Computed values

When NiO3Te (space group P63) is calculated with r2SCAN+U, the density is 5.46 g/cm³. When AlCu16Ge7PrS32Zn7 (space group P1) is calculated with B3LYP, the density is 4.08 g/cm³ and the energy above competing phases is 32 meV/atom.